Simulation summary

Q: What does PBEsol give for TiNi4GeO8 (F-43m) (+0.75% biaxial strain in the (111) plane)?
A: The maximum local spin moment is 1.519 μ_B, the strain energy is 1.021 meV per atom and the mean biaxial stress (tension positive) is 2.159 GPa.

Q: What does PBE+U give for CsVTeO6 (Imma)?
A: The maximum local spin moment is 0.000 μ_B.

Task: estimate the HSE06 result for CoO (P42/mmc) (on the lattice of PdO).
Answer: maximum local spin moment 2.584 μ_B
Experimentally, unstrained CoO (NaCl type, Fm-3m) has an ordered moment of 3.8 μB (for Co, extrapolated to 0 K).

Q: What does r²SCAN give for FeNaS2O8 (P-3m1)?
A: The maximum local spin moment is 4.200 μ_B.

Q: What does PBE+U give for NiGd2P2 (P63/mmc)?
A: The maximum local spin moment is 6.900 μ_B.

Task: estimate the PBE+U result for ScCrWO6 (P321).
Answer: maximum local spin moment 2.940 μ_B

Q: What does r²SCAN give for NbTiO4 (P-421m)?
A: The maximum local spin moment is 0.403 μ_B.

Task: estimate the PBE result for HfMnO3 (R3c).
Answer: maximum local spin moment 4.369 μ_B

Task: estimate the PBE+U result for spinel Rh2MnO4.
Answer: maximum local spin moment 4.560 μ_B

Task: estimate the PBE+U result for MnHgSbO4 (P4322).
Answer: maximum local spin moment 4.580 μ_B

Task: estimate the PBE result for GaCo3Nb2 (P63/mmc).
Answer: maximum local spin moment 0.000 μ_B

Task: estimate the PBE+U result for SrB2MnO6 (R-3).
Answer: maximum local spin moment 3.180 μ_B